First-principles data

1. FeMn2S4 (Cm, #8), V_Fe (q = 0) center, periodic cell with 28 atoms: HISS net spin moment of the cell 1.992 μB, largest spin moment on one atom 4.119 μB
2. PdIn4 (P4/nbm, #125): DFT-LDA volume 22.4 Å³ per atom
3. TiIr2Al (I4/mmm, #139), Ag_Ir center, 1-in-16 replacement: DFT (PBEsol) density of states within about 0.4 eV of the Fermi level 0.374 states/eV per atom
4. Cs3F2Cl (P-3m1, #164): TM theoretical smallest direct gap 4.774 eV
5. Nb15Rh (Pm-3m, #221), Ta_Nb center (site 4 of 4), 1-in-30 replacement: HISS density of states within about 0.4 eV of the Fermi level 0.958 states/eV per atom
6. In4GaP3Sb2 (Imm2): DFT (PBEsol) (remark: doubtful: it relaxed to a cell whose proportions differ from the given one's by over 8%) volume 27.7 Å³ per atom
7. La3FeAu(010) surface (C2/m, #12), 5.7 Å slab: hybrid DFT (HSE06) theoretical band gap 0.00 eV
8. W2RuNi2Si4 (P3m1), (11-20) surface, 5.9 Å film: DFT (PBEsol) density of states within about 0.2 eV of the Fermi level 0.764 states/eV per atom
9. LiMgFeO3 (C2, #5): DFT (r2SCAN) lattice constant a 5.038 Å, lattice constant b 8.945 Å, lattice constant c 2.961 Å
10. LaCuGa3(100) surface (I4mm, #107), 4.2 Å slab: DFT (PBEsol) surface energy 1.22 J/m²
11. InSbTe4(010) surface (C2/m, #12), 8.6 Å slab: mBEEF theoretical band gap 0.00 eV
12. hexagonal chromium disilicide, Pt_Si center, 1-in-18 replacement: DFT (r2SCAN) substitution energy 1.32 eV
13. CaTlSCl (R3m, #160), free-standing 2D crystal, 2L: optB88-vdW (remark: doubtful) electron affinity 6.59 eV
14. V5RuGa2 (P-4m2, #115): DFT-LDA density of states within about 0.4 eV of the Fermi level 1.067 states/eV per atom
15. Nb2CN (P3m1), (11-20) surface, 4.6 Å film: r²SCAN+SOC (remark: doubtful: it includes the strain energy of another functional's geometry) surface energy 2.81 J/m²
16. AgCNS (Pnnm, #58), Se_S center, 25% Se doping: hybrid DFT (HSE06) lattice constant a 7.288 Å, lattice constant b 11.53 Å, lattice constant c 4.321 Å, mean distance from the doped site to its nearest neighbour 1.814 Å, change in volume per atom 2.769 %
17. SrAl3Si (I4mm, #107), V_Si (q = 0) center, periodic cell with 45 atoms: DFT (r2SCAN) mean outward shift of the defect site's first shell of neighbours -0.198 Å, largest shift of a host atom 0.240 Å
18. Sr2Mg5Si3 (P4mm, #99), Si_Mg (q = 0) center (8-fold site), periodic cell with 30 atoms: DFT (PBEsol) density of states within about 0.4 eV of the Fermi level 0.313 states/eV per atom
19. ScZrRuGa (P4mm, #99): DFT (PBEsol) elastic Debye temperature 366.5 K
20. Rb2AgRhCl6 (P-3m1, #164): DFT (r2SCAN) hole mass (harmonic mean over directions) 2.442 m_e
21. fergusonite yttrium niobate (C2/c, #15), Ba_Nb center, 1-in-4 replacement: hybrid DFT (HSE06) (remark: doubtful: it includes the strain energy of another functional's geometry) substitution energy 9.07 eV
22. CaAu3Al7 (R-3c, #167), V_Ca (q = 0) center, periodic cell with 44 atoms: DFT (PBEsol) density of states within about 0.4 eV of the Fermi level 0.351 states/eV per atom
23. ScGa2CrO6 (R3, #146): hybrid DFT (HSE06) elastic constant C44 90.80 GPa, largest spin moment on one atom 2.615 μB, Poisson's ratio (Hill average) 0.306, longitudinal speed of sound in a polycrystal 7.931 km/s, transverse speed of sound in a polycrystal 4.195 km/s, elastic Debye temperature 644.4 K
24. diplatinum silicide (P31m, #157): vdW-DF3-opt1 density of states within about 0.4 eV of the Fermi level 0.215 states/eV per atom
25. Pd5SnTe2 (I4/mmm, #139), free-standing 2D crystal, number of layers: 1: r²SCAN+D3(BJ)-ATM+SOC cleavage energy 0.47 J/m²
26. CdInSbS(11-20) surface (R3m, #160), 6.6 Å slab: DFT-LDA electron affinity 4.27 eV
27. Ag2HgSiSeTe3 (Cm, #8): DFT (PBEsol) shear modulus (Hill average) 12.63 GPa, Young's modulus (Hill average) 34.39 GPa, Poisson's ratio (Hill average) 0.362, longitudinal speed of sound in a polycrystal 2.999 km/s, transverse speed of sound in a polycrystal 1.395 km/s, elastic Debye temperature 152.2 K
28. Ti2V2CrC5 (R3m, #160), Vac_Ti (q = 0) center (site 2 of 2), periodic cell with 40 atoms: DFT (PBEsol) density of states within about 0.4 eV of the Fermi level 0.460 states/eV per atom, net spin moment of the cell 0.000 μB, largest spin moment on one atom 0.000 μB
29. InGa3Al4P8 (R3m), neutral P vacancy (site 8 of 8), 48-atom cell, from the pure elements: DFT-LDA (remark: doubtful: it includes the strain energy of another functional's geometry) formation energy 2.43 eV
30. Al2BiSbO8(010) surface (Cmmm, #65), 9.8 Å slab: DFT (r2SCAN) surface energy 0.89 J/m²
31. HfZrCoSi2 (I-4m2, #119): SevenNet-l3i5 (machine-learned potential) volume 16.6 Å³ per atom
32. brownmillerite dicalcium aluminate, Sb_Ca center, 1-in-8 replacement: DFT (PBEsol) net spin moment of the cell 1 μB